crystal	symmetry	theory	remark	result
SrIn$_{2}$SnO$_{6}$	R3, #146	PBEsol	-	shear modulus (VRH average) 53.50 GPa; Young's modulus E in the Hill approximation 142.4 GPa; stiffness matrix element C11 238.8 GPa; stiffness matrix element C12 129.4 GPa; stiffness matrix element C13 90.32 GPa; stiffness matrix element C33 187.4 GPa
Ba$_{3}$S$_{2}$Te	P$\bar{3}$m1, #164	WC	-	electron effective mass 0.40 m₀
Ti$_{2}$Au$_{4}$Ni$_{2}$B	I4/mmm, #139	HSE06	-	magnetization M 0.50 μB per atom
Ga2SeSTe	Cc	vdW-DF3-opt1	-	ΔE$_{f}$ -0.54 eV atom⁻¹
Mg$_{3}$Ag$_{2}$Zn	Cmmm, #65	HSE06	doubtful: it includes the strain energy of another functional's geometry	ΔE$_{f}$ -0.17 eV atom⁻¹
ScPt$_{5}$S	P4/mmm, #123	HSE03+SOC	-	average volume per atom 15.8 Å³/atom
NbCoNiSi2	F222	r2SCAN	-	density of states within about 0.4 eV of the Fermi energy 0.461 states/eV per atom; DOS spin polarization near E$_{F}$ 1.53 %; maximum atom-resolved spin moment 0.740 μB
CsCl-type CoSi	Pm-3m	PBEsol+SOC	-	density of states within about 0.2 eV of the Fermi energy 0.901 states/eV per atom; maximum atom-resolved spin moment 0.476 μB; largest absolute orbital contribution to an atom's magnetic moment 0.012 μB
NiSn$_{4}$	I4/mmm, #139	MACE-MPA-0 (machine-learned potential)	-	average volume per atom 24.3 Å³/atom
AgYScAl	F$\bar{4}$3m, #216	OFR2	-	average volume per atom 21.5 Å³/atom
TiMoGe2Si2	Amm2	SevenNet-l3i5 (machine-learned potential)	-	incompressibility 139 GPa
Ca$_{3}$Cd$_{2}$Cu$_{2}$As$_{4}$	P$\bar{3}$m1, #164	PBEsol	-	incompressibility 63 GPa